Calculated properties

| Formula | Symmetry | System | Functional | Remark | Result |
|---|---|---|---|---|---|
| α-quartz O₂Si | - | substitutional N on the O site next to substitutional Zr on the Si site, charge +2, spin 1/2, about C1 symmetry, nucleus: Zr with 6 O at 1.87 to 2.89 Å and 1 N at 2.17 Å, part of the defect, 2.17 Å from the atom with the most spin | DD-PBE0 on HSE06 geometries | - | C_Q(⁹¹Zr) 26.1 MHz; spin-up minus spin-down electron count in the atom's Voronoi cell 0.003 electrons |
| non-crystalline In–Ga–Zn oxide with [In]:[Ga]:[Zn] = 3:1:1 | - | Zn atom (bonded to 4 O at 1.96 to 2.12 Å), quenched sample no. 8, free of defects | HSE06 on r²SCAN geometries | such values missed their lab check; a learned potential made the glass; the sign means little, as η is near 1 | nuclear quadrupole coupling constant C_Q of ⁶⁷Zn 18.2 MHz |
| reaction Cu(iPr-amd)* → Cu(CH3CH(CH2)NC(CH3)NCH(CH3)CH3)* + H* on Al-terminated θ-CuAl2(001) precovered with 0.5 iPr-amd per nm² | - | 1.83 nm² cell, iPr-amd: N,N'-diisopropylacetamidinate | optB88-vdW//rev-vdW-DF2 | the same calculation in rev-vdW-DF2 missed its lab check on clean surfaces' barriers; the surface itself rearranges | reaction barrier measured from the adsorbed reactant 1.49 eV; transition-state level on the energy profile, with the gas-phase reactant as zero -2.96 eV; change in transition-state energy from the clean surface, with both energies relative to the gas -0.03 eV |
| a (110) superlattice of perovskite SrTiO3 and CaTiO3 | - | 3 and 1 cation planes in turn, stress-free, space group Pnc2, pseudocubic axes a ≤ b | r²SCAN+rVV10 | not checked against measurements; the cell is polar, so this may be a frozen ferroelectric's response; omits the quantum motion that keeps real SrTiO3 non-polar | polarization estimated from nominal ionic charges 15.9 μC/cm2 |
| gaseous Bi(vinyl)3 | - | name: trivinylbismuth | G0W0@ωB97X-D3(BJ)//ωB97X-D3(BJ) | not checked against measurements | vertical ionization energy from occupied level 2 (counted from the HOMO, degenerate levels as one) 9.8 eV; vertical ionization energy from occupied level 3 (counted from the HOMO, degenerate levels as one) 10.2 eV; vertical ionization energy from occupied level 4 (counted from the HOMO, degenerate levels as one) 10.5 eV; vertical ionization energy from occupied level 5 (counted from the HOMO, degenerate levels as one) 13.5 eV; vertical ionization energy from occupied level 6 (counted from the HOMO, degenerate levels as one) 13.9 eV; vertical ionization energy from occupied level 7 (counted from the HOMO, degenerate levels as one) 15.2 eV |
| Ti substituting for Cu at the coincidence interface of Al-terminated θ-CuAl2(001) with Ti(0001) | - | solute coverage 1 atom per 1.08 nm², 3:15 coincidence cell, 15° rotation, Ti strained 0.1% and -3.6% | r2SCAN meta-GGA | not checked against measurements; an idealized interface, with no sites tried inside the Ti; the partner has distorted; the host has moments that may be an artifact; the interface was relaxed in a higher electronic state; the solute relaxes over 1 Å off that site | min E_seg vs. substitutional solute in bulk CuAl₂ (E_seg < 0: segregation favored) -1.32 eV |
| Zr–O bond cleavage in Zr(OH)₃-OZr(OH)₃ (a cluster model of ZrO₂) by OH⁻ in aqueous solution | - | no added explicit water, 1 mol L⁻¹ etchant, hydrolytic cleavage path | r²SCAN-D4/SMD//B3LYP-D4 | this method missed its lab check; the metal has fewer neighbors than in many solids, so may react far more easily than its film; the metal may hold too few waters; with so few waters the barrier may be far off; ωB97M-V's barriers on metals are below measured ones; forms with a further bridge, which can be much lower, were left out | ΔG‡ at 25 °C (maximum rise in G from the reactants or any prior minimum) 74.7 kJ mol⁻¹; log10 of the Eyring rate constant per bond (s⁻¹) at 25 °C and 1 M etchant -0.3 |
| zircon-type HfO₄Si | - | substitutional B on the Si site next to an O-site vacancy, charge 0, spin 1/2, about Cs symmetry, nucleus: O with 1 Si at 1.63 Å and 2 Hf at 2.10 to 2.26 Å, 2.1 Å from the atom with the most spin | DD-PBE0 on HSE06 geometries | - | isotropic ¹⁷O HFCC -25.0 MHz; ¹⁷O dipolar hyperfine coupling T (A∥ = a_iso + 2T) -1.29 MHz; ¹⁷O quadrupole coupling constant -2.97 MHz; spin-up minus spin-down electron count in the atom's Voronoi cell 0.012 electrons |
| Ru(acac)2(CO)2 adsorbed on Ru(10-15) precovered with 1.2 acac per nm² | - | 1.69 nm² cell, acac: acetylacetonate | rev-vdW-DF2 | this method missed its lab check on clean surfaces; an adsorbed state may be short-lived; it binds differently on the clean surface | change in adsorption energy relative to the clean surface (positive = weaker binding) 0.63 eV |
| HF* + O* -> OH* + F* step on the Rh(100) slab | - | - | RPBE//rev-vdW-DF2 | not checked against measurements | reaction energy at infinite separation of the adsorbed species -0.36 eV |
| bixbyite In₂O₃ | Ia3̄ | substitutional Ir on the In site, charge +3, spin 3/2, on the In site with 6 O at a mean 2.18 Å, about S6 symmetry, nucleus: In with 6 O at 2.12 to 2.26 Å, 6.12 Å from the atom with the most spin, mean of 6 alike | HSE06 hybrid DFT | the isotropic part lacks core polarization | indium-115 isotropic HFC constant -2.08 MHz; anisotropic ¹¹⁵In hyperfine interaction constant b (A∥ = a + 2b) 0.11 MHz |
| AlClI₂ on aluminum-terminated D0₂₃-structured ZrAl₃(110) | - | - | RPBE//rev-vdW-DF2 | the same calculation in rev-vdW-DF2 missed its lab check; some starts fell apart, so it may be short-lived | adsorption energy E_ads (negative = bound) -1.53 eV; formation energy taking Al(s), HCl(g), HI(g) and H₂(g) as the reference states -4.27 eV |
| acid hydrolysis of the Si-O bond in Si(OH)₃-OH by aqueous H₃O⁺ | - | no added explicit waters, c(etchant) = 1 mol dm⁻³, via an associative pathway | PBE0-D3(BJ)/SMD//B3LYP-D4 | this method missed its lab check; with so few waters the separated reactants lie too high, so the etchant seems too reactive | complexation free energy at 25 °C (reactant complex minus separated reactants) -7.8 kJ mol⁻¹; G(TS1) − G(separated reactants) for Si–O formation at 25 °C 44.6 kJ mol⁻¹; free energy of the adduct intermediate relative to the isolated reactants at 25 °C 26.1 kJ mol⁻¹; ΔG(isolated reactants → transition state 2) for cleavage of the Si–O bond at 25 °C 44.0 kJ mol⁻¹; Gibbs free energy of the product complex relative to the separated reactants at 25 °C -7.1 kJ mol⁻¹ |
| amorphous In-Zn mixed oxide with a molar In-to-Zn ratio of 1:2 | - | H atom (neighbours Zn at 1.59 Å (which has 3 O), Zn at 1.88 Å (3 O), In at 2.17 Å (5 O); nearest O at 2.43 and 2.53 Å) at interstitial H (charge -1; as H on metal; nearest metals Zn at 1.6 Å, Zn at 1.9 Å, In at 2.2 Å, Zn at 3.0 Å and In at 3.4 Å) | LAK on r²SCAN geometries | such values missed their lab check, which had only other elements; a learned potential made the glass; usually not the lowest form at this charge; the sign means little, as η is near 1 | ²H C_Q -0.050 MHz; EFG asymmetry parameter η 0.89 |
| amorphous In-Ga mixed oxide with a molar In-to-Ga ratio of 1:5 | - | Ga atom (bonded to 4 O at 1.82 to 1.89 Å) (the 3rd highest in coupling of 4 such), quenched sample no. 4, free of defects | HSE06 on r²SCAN geometries | such values missed their lab check; a learned potential made the glass; the sign means little, as η is near 1 | ⁷¹Ga NMR quadrupolar coupling parameter C_Q 14.1 MHz |
| 2H-MoS2 (P63/mmc) with Si on 2.08% of the S sites (7.7×10²⁰ cm⁻³) | - | bulk layered crystal, periodic array of neutral dopants, at the undoped r2SCAN+rVV10 lattice, no spin-orbit coupling | LAK on r²SCAN+rVV10 geometries | not checked against measurements; the valence band edge is ill-defined | computed mean height above the valence band edge of the impurity band in the forbidden gap 0.22 eV; computed minimum energy E_min of the impurity-derived gap states (vs. VBM) 0.15 eV; computed high-energy edge of the impurity band in the forbidden gap, measured from the top of the valence band 0.39 eV; proportion of in-gap impurity band states occupied by electrons 0.0 %; Si-projected weight of the in-gap impurity band 22 %; total projected weight of the in-gap impurity states on Si's neighbors 23 % |
| alpha-quartz GeO₂ | - | Ti at an interstitial site, in the lowest-energy configuration along its migration path | HSE06 hybrid DFT | a rival form or path lies close; not checked against measurements | defect relaxation volume in charge state +4 at E_F = E_VBM -34.3 Å^3; relaxation volume at charge +4, Fermi level at the bottom of the conduction band 1.6 Å^3 |
| gaseous CoCl2(PMe3) | - | name: dichloro(trimethylphosphine)cobalt | binary-encounter-Bethe (BEB) theory on G0W0 levels//ωB97X-D3(BJ) | not checked against measurements | k_iz (Maxwellian, T_e = 2 eV) 5.4e-16 m³/s; k_iz (Maxwellian, T_e = 3 eV) 4.5e-15 m³/s; k_iz (Maxwellian, T_e = 5 eV) 3e-14 m³/s; k_iz (Maxwellian, T_e = 10 eV) 1.5e-13 m³/s |
| clean amorphous InGaZnO₄ surface | - | etch step *GaCl + *O + HCl(g) → *GaCl-Cl + *O-H (HCl splitting its H-Cl bond; once the site has reacted with 1 HCl), initial Ga coordination: O at 1.82, O at 1.85, O at 1.87, Cl at 2.14 Å, lateral cell area 1.16 nm² | HSE06-D3(BJ)//r²SCAN+rVV10 | not checked against measurements; one patch of a glass that a learned potential made; other bonds change too | ΔE_rxn (separated reactants → product, best site found) -1.04 eV |
| Zn-decorated Σ7(321)/[1̄11] STGB in fcc-Cu | - | on Cu sites, solute coverage 1.05 atoms/nm² | PBEsol + Landauer transport | the same calculation in r2SCAN missed its lab check on pure metals' clean boundaries; may not be converged | additional specific resistance due to the solute -0.011 fΩ m²; specific resistance 0.144 fΩ m²; average electron reflection coefficient 14.2 %; ballistic Landauer conductance per unit area 0.9834 ×10¹⁵ S/m² |
| silver atom replacing aluminum at the Σ3 [11̄0](112) symmetric tilt grain boundary in RhAl of CsCl type | - | solute coverage of one atom per 0.87 nm² | r2SCAN meta-GGA | not checked against measurements | min E_seg vs. substitutional solute in bulk RhAl (E_seg < 0: segregation favored) -0.42 eV |
| one Al adatom on Al(111) with substitutional Ni at x = 0.25 in the first atomic layer | - | - | r²SCAN+rVV10 | a lower site may have been missed; the adatom is metastable, as it's lower once it enters or rearranges the surface; the adatom is partly embedded, or the surface buckles under it; the clean slab's structure differs between functionals; the added element's arrangement is assumed | shortest distance to an Al atom at the most stable adsorption site 2.53 Å; adatom z coordinate at its ground-state site, with the clean surface's topmost atom at z = 0 1.59 Å; absolute value of the Hirshfeld-projected spin moment on the adatom, most stable site 0.00 Bohr magnetons |
| reaction AlH(N(CH3)2)2* → AlH(N(CH3)2)* + N(CH3)2* on Al-terminated Ni2Al3(10-11) | - | - | r²SCAN+rVV10//rev-vdW-DF2 | this method puts whole depositions too far uphill | reaction energy at infinite separation of the adsorbed species 0.12 eV |
| diamond cubic Si | Fd3̄m | substitutional Se atom next to F at an interstitial site, charge 0, spin 1/2, about Cs symmetry, nucleus: Si with 4 Si at 2.36 to 2.37 Å, 5.83 Å from the atom with the most spin, mean of 6 alike | HSE06 hybrid DFT | probably depends on the cell's size; sensitive to the k-mesh | spin-up minus spin-down electron count in the atom's Voronoi cell 0.006 electrons; spin-up minus spin-down s occupation in the atom's PAW sphere 0.002 electrons; atomic p spin population ρ_p (PAW sphere) 0.001 electrons |
| (010)-oriented β-Ga₂O₃ with a hydroxylated surface (terminal OH: 5.8 × 10¹⁴ cm⁻², bridging OH: 5.8 × 10¹⁴ cm⁻²) | - | Cl atom (in Cl3Ti; bonded to Ti; one of 2 alike) of the adsorbed product of the step O-H* + TiCl4 → O-TiCl3* + HCl, adsorbed at a surface density of 0.73 × 10¹⁴ per cm² | r²SCAN ΔSCF on r²SCAN+rVV10 geometries | not checked against measurements; the product may have lower forms | Cl 2p3/2 core-electron binding energy shift (ΔCEBE) relative to Cl bound to Ti in an isolated TiCl₄ molecule -2.47 eV; initial-state component of the Cl 2p3/2 binding energy shift with respect to Cl bound to Ti in gaseous TiCl₄ -1.39 eV; electronic relaxation part of the chlorine 2p3/2 XPS shift, referenced to Cl attached to Ti in TiCl₄ vapour -1.08 eV |
| an O vacancy with added N near the interface of amorphous Al2O3 on amorphous InGa3Zn2O8 | - | 0.4 Å into the amorphous Al2O3 from interface 2 | HISS | one site in one model; shallow levels aren't counted; the defect moves or rebonds away from this site; includes a wider rearrangement of the stack; a more oxidized form may be more stable | stable defect charge at E_F − E_V = 0, with E_V that of a-InGa₃Zn₂O₈ 5 e |
| gaseous CoOCl2 | - | - | ωB97M-V//ωB97X-D3(BJ) | - | ground-state spin multiplicity 4 |
| zinc-blende GaAs | F-43m | S on As's site next to interstitial H, charge +1, spin 1/2, about C3v symmetry, nucleus: Ga with 4 As at 2.44 to 2.45 Å, 6.78 Å from the atom with the most spin, mean of 3 alike | HSE06 hybrid DFT | this charge is never the stable one; the isotropic part lacks core polarization | isotropic hyperfine parameter a(⁶⁹Ga) 41.7 MHz; ⁶⁹Ga anisotropic hyperfine parameter b (A∥ = a + 2b) 3.82 MHz |
| a single Pt adatom at a B step (with a triangular microfacet) of Ti(0001) | - | - | transition-state theory on PBEsol | the same calculation in r2SCAN+rVV10 missed its lab check on barriers; the prefactor is assumed, and may be tenfold off | push-out rate per path for descending the step at 25 °C 4.6e+07 s⁻¹; push-out rate per path for descending the step at 100 °C 4e+08 s⁻¹; push-out rate per path for descending the step at 250 °C 4.6e+09 s⁻¹; push-out rate per path for descending the step at 400 °C 1.8e+10 s⁻¹ |
| C₂SiTi₃ | P6₃/mmc | Oᵢ diffusion, at the energy minimum O displaces one C atom and sits on its lattice site | r2SCAN meta-GGA | not checked against measurements; the lowest interstitial has a host atom off its site, which may take a high barrier to reach; reaching this path from the most stable site may cost more | migration energy for three-dimensional diffusion excluding zero-point energy 5.29 eV; zero-point-corrected energy barrier to three-dimensional migration 5.29 eV |
| H/diamond(111) (one H on each outermost C) | - | band of the C-H stretch of CH bonded to three C (5 modes per cell) at the reacting site before the step C-H* + Hf(NMe2)4 → C-Hf(NMe2)3* + HNMe2, supercell cross-section 0.9 nm² | DFT (PBEsol) | not checked against measurements | infrared intensity I_⊥ (per cell, field perpendicular to the surface plane) 64 km/mol |
| monoclinic O₂Zr | - | substitutional Ir on the Zr site, charge +2, spin 3/2, about C1 symmetry, nucleus: Zr with 7 O at 2.03 to 2.42 Å, 3.4 Å from the atom with the most spin | r²SCAN on HSE06 geometries | hardly checked against measurements for such a metal; the isotropic part is numerically unsure by about 3 MHz; the isotropic part lacks core polarization; in a test radical the isotropic part was over 25% off the all-electron value | a_iso(⁹¹Zr) -4.26 MHz |